ZnO (P6$_{3}$mc), copper on the zinc sublattice at a threading mixed dislocation with b = 1/3⟨11-23⟩, Burgers vector b = 1/3⟨11-23⟩, ξ ∥ [0001], glide plane (1-100), most stable core structure found, defect spacing of 10.4 Å along the dislocation line | r²SCAN | shortest interatomic distance to Cu at the core in charge state 0 1.84 Å | Löwdin charge on Cu at the dislocation core in charge state 0 1.08 e | Hirshfeld magnetic moment of Cu at the dislocation core in charge state 0 0.58 μ_B | distance from the dislocation core center to the most stable site, q = 0 3.5 Å | excess Voronoi volume, in the undecorated dislocation core, of the lowest-energy site for defect charge 0 5.8 %